First-principles data

| compound | symmetry | case | functional | remark | work function (mean of the top and bottom faces) [eV] |
|---|---|---|---|---|---|
| Rh | Fm-3m | freestanding (111) thin film (t = 3.08 nm), thickness: 14 atomic layers, adsorbate: O (ordered, top side only), coverage: 8 atoms/nm² | RPBE on rescaled r2SCAN geometries | this method missed its lab check on elements' work functions | 5.44 |